Calculated properties

clean (100) surface of silicon with p(2×2) ordering of buckled dimers, surface Si atom (bonded to 3 Si, and to Al of the adsorbate; 0.4 Å below the adsorbate-free surface's top heavy atom) beside intact adsorbed AlCl3, surface concentration Γ = 0.85 nm⁻²
functional: r²SCAN+rVV10
shortest bond length Si-Si: 2.34 Å
longest bond length Si-Si: 2.39 Å
bond length Si-Al (to the adsorbate): 2.40 Å